Computed values

Rb2IrO2F4 (C2/m), (110) surface, 15.5 Å film by r²SCAN -> theoretical E_g 0.23 eV
InAl₇N₈ (Cm, no. 8), neutral Al monovacancy (site 3 of 5), 32-atom cell by r2SCAN+rVV10 -> theoretical largest spacing between adjacent energy levels near the Fermi level 1.595 eV, theoretical E_gap (HOMO-LUMO) 0.684 eV
GdFe₂B₂ (I4/mmm, no. 139), neutral antisite Gd on the Fe sublattice, 25-atom cell, from the pure elements by r²SCAN (remark: doubtful: it includes the strain energy of another functional's geometry) -> ΔE_f 4.77 eV
Ra₂CdBi₂ (C2/c, no. 15), In substituting for Cd, 1 in 6 by HSE06 -> theoretical largest spacing between adjacent energy levels near the Fermi level 0.416 eV, theoretical E_gap (HOMO-LUMO) 0.000 eV
Ge₂ZrF₈ (C2/m, no. 12) by HSE06 (remark: doubtful) -> harmonic mean of the directional hole effective masses 1.609 m0
Co2Al5 (P63/mmc), Fe substituting for Co (6-fold site), 1 in 8 by PET-OMat-S (machine-learned potential) -> substitutional energy 0.64 eV
Rb₂PtTe₂ (C2/m, no. 12), Bi substituting for Pt, 1 in 7 by r²SCAN -> unit-cell parameter a 9.230 Å, lattice constant b 10.79 Å, unit-cell edge length c 4.091 Å, mean distance between the dopant and its 4 nearest neighbours 3.092 Å, volume change per atom 3.288 %
Ga₂S₅ (I4/m, no. 87) by HSE06 -> ρ 3.322 g/cm³, unit-cell parameter a 6.952 Å, unit-cell edge length c 6.200 Å, average distance from S to its 3 nearest neighbors 2.345 Å
(112̄0) hcp tin surface (P6₃/mmc, no. 194), 6.7 Å film by PET-MAD-S 1.6 (machine-learned potential) (remark: doubtful) -> surface energy per unit area 0.09 J m-2 [observed: Sn (I41/amd): mean surface energy = 0.673 J/m² (at melting point, in vacuum, zero creep)]
YRuSn3 (I4mm), Ta substituting for Y, 1 in 5 by LAK -> DOS near E_F (about ±0.4 eV) 0.432 states/eV per atom
Ir₇Al (Fm3̄m, no. 225), neutral Al monovacancy, 32-atom cell, Al-rich by PBEsol (remark: doubtful) -> ΔE_f 3.40 eV
Ba₂SnPbOs₂O₁₂ (C2, no. 5) by r²SCAN (remark: doubtful: two programs disagree under PBEsol) -> spin polarization near the Fermi level 70.75 %, largest local magnetic moment (spin contribution) 0.742 μB